Computed values

* CuSrP in P63/mmc: RPBE+D3+SOC (remark: doubtful) DOS near E_F (about ±0.2 eV) 0.077 states/eV per atom